DFT (LDA) run on PtAg3 [C2/m], (010) surface, 4.2 Å thick finished: density of states within about 0.2 eV of the Fermi energy = 0.472 states/eV per atom
rVV10 run on In2HfSe3 [P21/m], 2D sheet, layer number N = 1 finished: electron band mass = 0.49 m_0
DFT-HSE06 run on MgGa2 [I4/mmm], (110) surface, 8.6 Å thick finished: calculated band gap = 0.00 eV
DFT-r2SCAN run on luzonite Cu3AsS4, Sb incorporated on the S sublattice, 1 in every 16 substituted finished: density of states within about 0.4 eV of the Fermi energy = 0.258 states/eV per atom
DFT-HSE06 run on ZnSnSi2O7 [C2/c], Cd incorporated on the Zn sublattice, 1 in every 4 substituted finished: calculated widest band gap in the vicinity of the Fermi level = 4.761 eV, calculated ε(lowest unoccupied) − ε(highest occupied) = 4.761 eV
DFT-HSE06 run on copper(II) tantalate [P-1], (001) surface, 11.9 Å thick (remark: not the ground state) finished: max. atomic spin moment ms = 0.781 Bohr magnetons
DFT-r2SCAN run on CoPt5Ni6 [Immm] finished: enthalpy of formation = -0.11 eV atom⁻¹
DFT-HSE06 run on Pd13Cu3 [Amm2] finished: density of states within about 0.4 eV of the Fermi energy = 0.873 states/eV per atom
EV93 run on ZrTi2Nb6 [C2/m], (110) surface, 8.3 Å thick finished: density of states within about 0.2 eV of the Fermi energy = 1.247 states/eV per atom
DFT-HSE06 run on Ti8In [I4/mmm] finished: calculated band gap = 0.00 eV
DFT-PBEsol run on Hf6InN [R-3] finished: density of states within about 0.4 eV of the Fermi energy = 0.816 states/eV per atom
DFT-HSE06 run on Mg3Y3Pd2Au [P-62m], (10-10) surface, 12.9 Å film finished: electron work function = 3.20 eV